According to EAM (force field), TaAlCo3Ni (space group R3m) has a bulk elastic modulus of 161 GPa.
At the GGA-PBEsol level, K2ScRuO6 (space group Fm-3m) shows a bulk elastic modulus of 144 GPa.
At the r²SCAN level, Mg3Hg2Se2Te3 (space group Imm2) shows a bulk elastic modulus of 42 GPa.
At the PET-OMat-S (machine-learned potential) level, TiNi2Si3 (space group I4/mmm) shows a bulk elastic modulus of 152 GPa.